First-principles data

r2SCAN+rVV10 predicts that Ti3Rh (Pm-3n) (remark: the magnetic order is undecided) has a largest local moment of 0.36 μB, a magnetization of 0.08 T, an unsigned degree of spin polarisation at EF of 4 % and an energy change from FM to the most stable non-FM ordering of -2.5 meV per magnetic atom.
phonons alone in r2SCAN, at 300 K predicts that Li2CuSi2 (I4_1/amd) has a r2SCAN electron mean free path at 300 K of 15.2 nm.